Simulation summary

When the (001) face of AgCu2SbTe4 (I-42m, tetragonal) (terminated by half a plane of Cu, with 2 Te beneath) is calculated with r²SCAN+rVV10, the surface energy is 0.47 J/m2.
We ran DFT-r2SCAN on the (0001) face of BaPt3 (R-3m, rhombohedral) (terminated by half a plane of Ba, with Pt beneath) and found that its surface energy is 0.92 J/m2.
When the (20-1) face of brannerite-type MgV2O6 (O-terminated, with V beneath) is calculated with DFT-r2SCAN, the surface energy is 0.81 J/m2.
We ran DFT-r2SCAN on the (110) face of CaPd3O4 (Pm-3n, cubic) (terminated by half a plane of CaO2, with Pd beneath) and found that its surface energy is 1.78 J/m2.
When the (110) surface of purple plague (AuAl2) (Fm-3m) (ending in AuAl2 over AuAl2) is calculated with DFT-r2SCAN, the surface energy is 1.34 J/m2.
We ran DFT-r2SCAN on the (110) face of L21 Pd2ZrIn (Pd2ZrIn-terminated, with Pd2ZrIn beneath) and found that its surface energy is 1.43 J/m2.
We ran r²SCAN+rVV10 on the (510) face of SbF5 (C2/c, monoclinic) (terminated by F (out of 5 F), with 2 F (out of 5 F), 3 F (out of 5 F), 2 Sb, 4 F (out of 5 F) and 5 F beneath) and found that its surface energy is 0.16 J/m2.
We ran r²SCAN+rVV10 on the (001) surface of Ca2SbF (Cmce) (ending in Sb over Ca) and found that its surface energy is 0.89 J/m2.
We ran DFT-r2SCAN on the (100) surface of Er2RuIn (P4/mmm) (ending in half a plane of Er over RuIn) and found that its surface energy is 1.65 J/m2.
When the (100) face of C12H8Hg2I4N6 (P-1, triclinic) (I-terminated, with H, CH, CH, C, N and Hg beneath) is calculated with r²SCAN+rVV10, the surface energy is 0.18 J/m2.
When the (101) face of CoPO3F·3H2O (P-1, triclinic) (O-terminated, with FH beneath) is calculated with r²SCAN+U+rVV10, the surface energy is 0.39 J/m2.
We ran DFT-r2SCAN on the (110) face of Sr2NbO3N (Cmcm, orthorhombic) (terminated by half a plane of O, with O beneath) and found that its surface energy is 1.20 J/m2.
We ran DFT-r2SCAN on the (001) face of MgTi5O10 (P21/m, monoclinic) (terminated by 2 O, with O beneath) and found that its surface energy is 0.93 J/m2.
When the (100) face of LaNi2Al5 (Immm, orthorhombic) (LaNi2Al5-terminated, with LaNi2Al5 beneath) is calculated with DFT-r2SCAN, the surface energy is 1.58 J/m2.
When the (11-20) face of grattarolaite (Fe3O3(PO4)) (terminated by half a plane of FeO, with half a plane of FeO and O beneath) is calculated with r²SCAN+U, the surface energy is 1.11 J/m2.
When the (100) surface of YAu2GaAl (P4/nmm) (ending in YAu2GaAl over YAu2GaAl) is calculated with DFT-r2SCAN, the surface energy is 1.31 J/m2.
We ran DFT-r2SCAN on the (110) surface of Ag2SiS3 (Cmc21) (ending in 2 S over Si) and found that its surface energy is 0.36 J/m2.
When the (100) face of Zr5Mo (C2/m, monoclinic) (Zr-terminated, with Zr and ZrMo beneath) is calculated with DFT-r2SCAN, the surface energy is 1.37 J/m2.
We ran DFT-r2SCAN on the (10-12) face of AgIrSbO6 (P-31c, trigonal) (terminated by 2 O, with 2 O and IrSb beneath) and found that its surface energy is 0.75 J/m2.
We ran DFT-r2SCAN on the (110) face of La3Sn (Pm-3m, cubic) (terminated by half a plane of La, with LaSn beneath) and found that its surface energy is 0.94 J/m2.
When the (101) face of η-Ta2N3 (Pnma, orthorhombic) (N-terminated, with N and N beneath) is calculated with DFT-r2SCAN, the surface energy is 1.85 J/m2.
When the (101) face of chalcopyrite-type LiPN2 (terminated by half a plane of N, with Li beneath) is calculated with DFT-r2SCAN, the surface energy is 2.32 J/m2.
When the (100) face of FeRh2Se4 (C2/m, monoclinic) (terminated by half a plane of Fe, with 2 Se beneath) is calculated with DFT-r2SCAN, the surface energy is 0.54 J/m2.
We ran DFT-r2SCAN on the (010) surface of ScVPt2Sn2 (Pmn21) (ending in VPtSn over Pt) and found that its surface energy is 1.45 J/m2.